Calculated properties

V4GaC2As (space group P-6m2); DFT-r2SCAN; main component V_zz of the EFG tensor at Ga: -12.8 ×10²¹ V/m²; asymmetry parameter of the electric field gradient at Ga: 0.00; magnitude of C_Q(Ga): 53.1 MHz; maximum gallium nuclear quadrupole resonance (NQR) frequency: 26.6 MHz; main component V_zz of the EFG tensor at C: 0.17 ×10²¹ V/m²; asymmetry parameter of the electric field gradient at C: 0.00
hexagonal Y4MnOSe6 (space group P6_3mc); DFT-r2SCAN; volume per atom: 21.8 Å³/atom